When the (110) surface of chalcopyrite BeSiAs<sub>2</sub> (I-42d) (11.3 Å film) is calculated with HSE06@PBE, the E<sub>vac</sub> − E<sub>CBM</sub> is 4.45 eV.